bare Cu(111) versus amorphous Al2O3 with 7.2 OH per nm², initial uptake of HfCl4 after the inhibitor bis(dimethylamino)dimethylsilane (100 Pa; a layer with a one-molecule gap in each cell wherever it stays), precursor at 10 Pa; transition-state theory on optB88-vdW//r2SCAN+rVV10 (no better than guessing on published processes) (remark: r2SCAN+rVV10 missed its lab check on sticking probabilities; first steps on ideal surfaces, not a film's selectivity; one patch of a glass that a learned potential made; the limits are for a further step that takes 1 s or no time; the slab has a lower form; this approach missed its lab check on selectivity); lower bound on the base-10 logarithm of the uptake rate on Cu(111) relative to Al2O3 at 150 °C -8.1; upper bound of log_10(r_Cu(111)/r_Al2O3), r = uptake rate, at 150 °C 0.0